DFT results

oxygen vacancy with added hydrogen and fluorine near the interface between amorphous SiO₂ and amorphous InGaZnO₄ (model 2), 2.3 Å from interface 1 on the amorphous InGaZnO₄ side
functional: DFT-HSE06
remark: one site in one model; the defect moves or rebonds away from this site; an unsure charge correction; a lower structure may be missing; not checked against measurements
binding energy (positive if bound) relative to a free H atom and a free F atom (charge +2 before and after): 6.10 eV
binding energy (positive if bound) relative to a free H atom and a free F atom (Fermi level at the VBM of amorphous InGaZnO4): 6.10 eV
binding energy (positive if bound) relative to a free H atom and a free F atom (Fermi level at mid-gap of amorphous InGaZnO4): 6.10 eV
binding energy (positive if bound) relative to a free H atom and a free F atom (Fermi level at the CBM of amorphous InGaZnO4): 6.10 eV

an O vacancy with added H and F near the interface of amorphous Al2O3 on amorphous InGaZnO4, 2.4 Å into the amorphous InGaZnO4 from interface 1
functional: DFT-r2SCAN
remark: one site in one model; not checked against measurements
binding energy (positive if bound) relative to a free H atom and a free F atom (charge 0 before and after): 7.80 eV

O vacancy with added H and F near the interface of amorphous HfO₂ on amorphous InGa₃Zn₂O₈, 0.7 Å from interface 1 on the amorphous InGa₃Zn₂O₈ side
functional: DFT-r2SCAN
remark: one site in one model; includes a wider rearrangement of the stack; the passivant doesn't stay bonded at the defect; not checked against measurements
binding energy (positive if bound) relative to a free H atom and a free F atom (charge +1 before and after): 6.97 eV